With CCSD(T) with measured sublimation enthalpies, we obtain for conversion of one MoF6(g) with 6 Al(CH3)3(g) to Mo(s), releasing 6 Al(CH3)2F(g) and 3 C2H6(g) a ΔH_rxn(298 K) of -11.35 eV.

With ωB97M(2) with measured sublimation enthalpies, we obtain for the reaction Rh(acac)3(g) + 24 O3(g) → Rh(s) + 15 CO2(g) + 21/2 H2(g) + 24 O2(g) (acac: acetylacetonate) (remark: the same calculation in ωB97M-V missed its lab check) a ΔH_rxn(298 K) of -93.32 eV.

With ωB97M-V with measured sublimation enthalpies, we obtain for the reaction Ru(tmm)(CO)3(g) + 11/3 O3(g) → Ru(s) + 4 CO2(g) + 3 CO(g) + 3 H2O(g) (tmm: trimethylenemethane) (remark: this method missed its lab check) a ΔH_rxn(298 K) of -30.15 eV.

Calculations on the reaction Ir(EtCp)(cod)(g) + AlI3(g) + 9/2 H2(g) → IrAl(s) + 15/2 C2H4(g) + 3/2 I2(g) (cod: 1,5-cyclooctadiene) with ωB97M-V with measured sublimation enthalpies and rev-vdW-DF2's formation energy of the solid (remark: this method missed its lab check) yield a ΔH_rxn(298 K) of 3.66 eV.